According to r²SCAN with HSE06 band edges, In on Cd's site in HgCdO2 [R-3m] (in equilibrium with the phases into which the crystal would decompose) has a ΔH_f (E_F = E_VBM + E_g/2) of -0.54 eV. At the r²SCAN+rVV10 level, the (0001) facet of laitakarite (Bi4Se2S) (top layer Se, then Bi) shows a workfunction of 5.00 eV. At the r²SCAN with HSE06 band edges level, interstitial O in LuNbO4 [P2/c] shows a spectral width of the emission at T = 300 K (e⁻ capture, initial q = -1) of 0.80 eV. At the r²SCAN level, the (100) surface of Co3Ga [Fm-3m] (ending in CoGa over 2 Co) shows a workfunction of 4.16 eV.